Computed values

HSE06-D3(BJ)//r2SCAN+rVV10 run on SnF4(001) surface, reaction Sn(NMe2)4* → Sn vacancy + Sn(NMe2)4(g) at a top Sn atom (originally bonded to 6 F), 1.65 nm^2 surface supercell (remark: not checked against measurements; a state may be metastable) finished: desorption energy of the volatile etch product = 4.19 eV
r2SCAN+rVV10 run on polar o-Hf0.5Zr0.5O2 with 12.5% of the cations replaced by Sc and 3.12% of the O sites left vacant as compensation, biaxially strained (+2%) (001) film, single Hf14Zr14Sc4O62 SQS, coherent polarization reversal by exchange of the polar and nonpolar spacer layers (remark: not checked against measurements) finished: ΔEsw (switching barrier) = 29.1 meV per formula unit, E_reversed − E_initial (dopants fixed in place) = 17.4 meV per formula unit, spontaneous polarization Ps (half the switched charge along c) = 37.3 μC/cm2
r2SCAN+rVV10 run on WZ Ga0.67Sc0.33N(0001) between Ti-terminated TiB2(0001) plates with no voltage across them, 8-cation-plane film, minority cations ordered in zigzag chains, AlB2-prototype TiB2 strained to the film's in-plane lattice, single domain (remark: not checked against measurements; the electrode is strained by up to 5.3%; an interface reacted) finished: Pz(mid-film structure) − Pz(layered hexagonal) at zero field = 118.1 μC/cm2, out-of-plane strain at the film center relative to bulk with the same in-plane lattice parameters = 0.5 %
ωB97X-D3(BJ) run on gas-phase protolysis Hf(N(CH3)2)3Cp + CH3OH → Hf(N(CH3)2)2(CH3O)Cp + HN(CH3)2 finished: Hf-O distance (new bond, first product) = 1.95 Å, Hf-O Mayer BO (bond formed, product 1) = 1.03, net atomic charge of Hf in the first product by Hirshfeld partitioning = 0.65 e, new H–N bond length in the second product = 1.01 Å, Mayer bond order (MBO) of the newly formed H–N bond in the second product = 0.98
r²SCAN run on amorphous Ga-Zn oxide (Ga:Zn = 2:1), O atom (bonded to 1 Ga and 2 Zn; 3.71 Å from the defect) at interstitial H (charge -1; as a hydroxyl; nearest metals Ga at 2.4 Å, Zn at 2.7 Å, Ga at 2.8 Å, Ga at 3.0 Å and Ga at 3.0 Å) (remark: such values missed their lab check; a learned potential made the glass; metals trap two of the electrons) finished: ¹⁷O C_Q = 3.84 MHz, ηQ = 0.75
rev-vdW-DF2 run on (0001) face of bare ruthenium, ordered monolayer of the amine C10H6F17N (R-NH2 → RNH2*, R = 1H,1H,2H,2H-perfluorodecyl), molecular coverage 3.17 nm⁻², 2 per periodic cell finished: number of gauche defects in the tails = 0 per cell, mean number of surface anchoring bonds = 1 per molecule, average distance from the adsorbate's N to the surface Ru atoms it is bonded to = 2.23 Å
B2GP-PLYP-D3(BJ)//ωB97X-D3(BJ) run on the gas-phase dissociative ionization e⁻ + Cr(CO)4(NCMe) → Cr(CO)4 + MeCN⁺ + 2 e⁻, NCMe: acetonitrile (remark: not checked against measurements) finished: thermodynamic threshold energy at 0 K = 13.72 eV
HSE06 on r2SCAN geometries run on amorphous In-Ga oxide (In:Ga = 1:1), O atom (of a hydroxyl; neighbours In at 2.09 Å (which has 6 O), In at 2.23 Å (5 O); H at 0.980 Å; 0.98 Å from the defect) at interstitial H (charge -1; as a hydroxyl; nearest metals Ga at 2.4 Å, In at 2.5 Å, In at 2.6 Å, Ga at 2.6 Å and Ga at 2.8 Å) (remark: such values missed their lab check; a learned potential made the glass; it may ionize in a larger cell; metals trap two of the electrons, and in HSE06 such forms are almost never as stable as charge +1; includes a lasting rearrangement of the glass; the sign means little, as η is near 1) finished: ¹⁷O C_Q = 4.81 MHz, ηQ = 0.88
HISS run on bixbyite indium oxide, As incorporated on the O sublattice, net magnetization 1 μB (q = +2), 0 μB (q = +1) (remark: it has rearranged away from the named sites; one charge is never the lowest (negative U); such values missed their lab check) finished: Eem for electron capture at q = +2 (vertical, if radiative) = 0.66 eV, vertical electron photoionization energy of the defect in charge state +1 = 2.44 eV
HISS run on 4H-silicon carbide, O incorporated on the C sublattice next to the H interstitial, k-type C site, M = 1 μB (q = 0), M = 0 μB (q = -1), metastable structure at q = 0 (remark: from an extrapolated curve; such values missed their lab check) finished: structural relaxation energy of the q = -1 state from the atomic positions of the q = 0 state = 1.32 eV
rev-vdW-DF2 run on (101) surface of α-cristobalite SiO2 with 4.9 Q³ silanols/nm², band of the symmetric Mo-Cl stretch of Cl bonded to Mo (one mode per cell) at the reacting site after the step O-H* + MoCl5 → O-MoCl4* + HCl, supercell cross-section 1.6 nm² (remark: the product may have lower forms) finished: average interatomic distance in the bonds that stretch = 2.262 Å
HSE06 at r2SCAN's lattice run on C (carbon) in Fd-3m, substitutional As impurity next to the C self-interstitial, charge +2, C1 but nearly Cs symmetry, local vibrational mode: the 2nd highest of 3 found about its light atoms finished: mode frequency (harmonic) = 1661 cm-1
harmonic transition-state theory on optB88-vdW//rev-vdW-DF2 run on reaction Sc(MeCp)3* → Sc(cyclo[C(CH2)CHCHCHCH])(MeCp)2* + H* on Al/Sc-terminated Al3Sc(111) precovered with 3.4 C2H5 per nm², cell cross-section 2.03 nm^2 (remark: the same calculation in rev-vdW-DF2 missed its lab check on clean surfaces' barriers; the surface itself rearranges; the layer rearranges into a higher form than its reference, and a lower one may exist; any barrier to entering the layer is left out; may be too fast, as any rise to the separated fragments isn't counted) finished: log₁₀ of the reaction probability per gas-surface collision at 300 °C, without blocking by the layer = -5.9
optB88-vdW//rev-vdW-DF2 run on surface reaction Hf(NH2)Cl2(ads) → Hf(HCl)(NH)Cl(ads) on HfN(100) with Hf/N termination (remark: this method puts whole depositions too far uphill) finished: reaction energy for separately adsorbed reactants and products = 2.15 eV
GGA-PBEsol run on Si(111), with one OH on each top Si atom, band of the bend of OH bonded to Si (5 modes per cell) at the reacting site before the step O-H* + SiMe3(NMe2) → O-SiMe3* + HNMe2, 1.2 nm² cell (remark: an idealized termination) finished: intensity-weighted centroid of the harmonic frequencies = 905 cm-1
DD-r2SCAN run on wurtzite aluminum nitride in P6_3mc, As incorporated on the Al sublattice, net magnetization 1 μB (q = +1), 0 μB (q = 0) (remark: one charge is never the lowest (negative U); one vibration describes it poorly; such barriers missed their lab check, and real ones can be far lower) finished: hole capture barrier Eb (classical, CCD, initial charge state q = 0) = 1.92 eV, Marcus activation energy for hole capture by the defect in charge state 0 = 0.64 eV